Computed values

Ga on Sn's site next to Sb on Sn's site in rutile SnO2 (P42/mnm) (charge +1, spin 1/2, about Cs symmetry, nucleus: Sb with 6 O at 1.97 to 2.01 Å, part of the defect, 4.88 Å from the atom with the most spin) was studied in r2SCAN on HSE06 geometries (remark: the isotropic part lacks core polarization; in a test radical the isotropic part was over 25% off the all-electron value), where its isotropic ¹²¹Sb hyperfine coupling constant equals -3.39 MHz and its anisotropic ¹²¹Sb hyperfine constant b (A∥ = a + 2b) equals 0.15 MHz.

Within HSE06, Sb on Ga's site in zinc-blende GaP (F-43m) (charge -1, spin 1/2, about C3v symmetry, nucleus: Sb with 3 P at 2.59 Å, part of the defect and with the most spin) (remark: the isotropic part lacks core polarization) is found to have an isotropic ¹²¹Sb hyperfine coupling constant of 2579 MHz and an anisotropic ¹²¹Sb hyperfine constant b (A∥ = a + 2b) of 260 MHz.